Calculations on Ta3Fe (P4/mmm, no. 123) with r2SCAN yield a modulus of rigidity (G) of 73.5 GPa, a Young's modulus of elasticity of 197 GPa, a Poisson's ratio σ of 0.34, a theoretical density of 15.3 g/cc, a modulus of hydrostatic compression of 203 GPa and a universal anisotropic index of 0.13.

With r2SCAN, we obtain for ordered Y3CTe1.5S0.5 (C2/m, no. 12) a modulus of rigidity (G) of 58.1 GPa, a Young's modulus of elasticity of 142 GPa, a Poisson's ratio σ of 0.22, a theoretical density of 5.78 g/cc, a modulus of hydrostatic compression of 85.8 GPa and a universal anisotropic index of 0.24.

With r2SCAN, we obtain for ScZrAu4 (P4/mmm, no. 123) a modulus of rigidity (G) of 54.5 GPa, a Young's modulus of elasticity of 146 GPa, a Poisson's ratio σ of 0.34, a theoretical density of 13.8 g/cc, a modulus of hydrostatic compression of 146 GPa and a universal anisotropic index of 2.0.

With r2SCAN+rVV10, we obtain for Y3C2 (P-3m1) a modulus of rigidity (G) of 30.0 GPa, a Young's modulus of elasticity of 76.8 GPa, a Poisson's ratio σ of 0.28, a theoretical density of 4.60 g/cc, a modulus of hydrostatic compression of 53.5 GPa and a universal anisotropic index of 4.8.

Calculations on Ti2CoB2 (Cmmm, no. 65) with r2SCAN yield a modulus of rigidity (G) of 165 GPa, a Young's modulus of elasticity of 391 GPa, a Poisson's ratio σ of 0.19, a theoretical density of 5.59 g/cc, a modulus of hydrostatic compression of 208 GPa and a universal anisotropic index of 0.24.

Calculations on ZrCoGa2 (Cmcm) with r2SCAN yield a modulus of rigidity (G) of 77.0 GPa, a Young's modulus of elasticity of 197 GPa, a Poisson's ratio σ of 0.28, a theoretical density of 7.92 g/cc, a modulus of hydrostatic compression of 149 GPa and a universal anisotropic index of 0.81.

With r2SCAN+rVV10, we obtain for La6RuTe5 (C2/m, no. 12) a modulus of rigidity (G) of 28.8 GPa, a Young's modulus of elasticity of 72.4 GPa, a Poisson's ratio σ of 0.26, a theoretical density of 6.52 g/cc, a modulus of hydrostatic compression of 49.9 GPa and a universal anisotropic index of 1.1.

Calculations on CoMnCr2Se6 (R3, no. 146) with r2SCAN yield a modulus of rigidity (G) of 36.8 GPa, a Young's modulus of elasticity of 96.2 GPa, a Poisson's ratio σ of 0.31, a theoretical density of 5.92 g/cc, a modulus of hydrostatic compression of 82.1 GPa and a universal anisotropic index of 0.21.

Calculations on TaNb2Si2 (P4/mbm, no. 127) with r2SCAN yield a modulus of rigidity (G) of 127 GPa, a Young's modulus of elasticity of 318 GPa, a Poisson's ratio σ of 0.25, a theoretical density of 8.91 g/cc, a modulus of hydrostatic compression of 210 GPa and a universal anisotropic index of 0.08.

Calculations on MnCo10B3 (Fm-3m, no. 225) with r2SCAN yield a modulus of rigidity (G) of 94.4 GPa, a Young's modulus of elasticity of 246 GPa, a Poisson's ratio σ of 0.30, a theoretical density of 8.06 g/cc, a modulus of hydrostatic compression of 206 GPa and a universal anisotropic index of 0.10.

With r2SCAN+U, we obtain for ZnCrP2O7 (P-1, no. 2) a modulus of rigidity (G) of 51.7 GPa, a Young's modulus of elasticity of 136 GPa, a Poisson's ratio σ of 0.31, a theoretical density of 3.96 g/cc, a modulus of hydrostatic compression of 111 GPa and a universal anisotropic index of 1.2.

Calculations on ordered Mg0.75Zn0.25Au (P4/mmm, no. 123) with r2SCAN yield a modulus of rigidity (G) of 29.7 GPa, a Young's modulus of elasticity of 81.0 GPa, a Poisson's ratio σ of 0.37, a theoretical density of 11.3 g/cc, a modulus of hydrostatic compression of 100 GPa and a universal anisotropic index of 3.9.

With r2SCAN, we obtain for Mg2CoRuAs2 (Ibam, no. 72) a modulus of rigidity (G) of 52.8 GPa, a Young's modulus of elasticity of 136 GPa, a Poisson's ratio σ of 0.29, a theoretical density of 6.14 g/cc, a modulus of hydrostatic compression of 108 GPa and a universal anisotropic index of 0.26.

Calculations on FeCrSe4 (C2/m, no. 12) with r2SCAN+rVV10 yield a modulus of rigidity (G) of 16.6 GPa, a Young's modulus of elasticity of 43.7 GPa, a Poisson's ratio σ of 0.31, a theoretical density of 5.86 g/cc, a modulus of hydrostatic compression of 33.8 GPa and a universal anisotropic index of 3.1.

Calculations on Zr2Ni7 (C2/m, no. 12) with r2SCAN yield a modulus of rigidity (G) of 80.6 GPa, a Young's modulus of elasticity of 213 GPa, a Poisson's ratio σ of 0.32, a theoretical density of 8.66 g/cc, a modulus of hydrostatic compression of 197 GPa and a universal anisotropic index of 0.49.

Calculations on SrPd4Ga8 (I4/mmm, no. 139) with r2SCAN yield a modulus of rigidity (G) of 46.1 GPa, a Young's modulus of elasticity of 120 GPa, a Poisson's ratio σ of 0.30, a theoretical density of 8.19 g/cc, a modulus of hydrostatic compression of 102 GPa and a universal anisotropic index of 0.12.